Computed values

Within HSE06 on a learned potential's paths, Mg migration by the vacancy mechanism in MgCdTe2 [Pmc21] (charge: 2, path: the easiest) is found to have a diffusion energy barrier of 0.88 eV.
Within r²SCAN, migration of the F interstitial in tetragonal tin monoxide [P4/nmm] (-1 charge state) is found to have a 2D migration barrier in the (0 0 1) plane of 0.17 eV and a 3D migration energy Em (upper bound) of 1.25 eV.